According to r2SCAN+rVV10, orthorhombic scandium bismuth antimonide Sc₅BiSb₄ (space group Immm) has a mean Bader charge (Sc) of 1.57 e, a mean Bader charge (Bi) of -1.48 e and a mean Bader charge (Sb) of -1.60 e.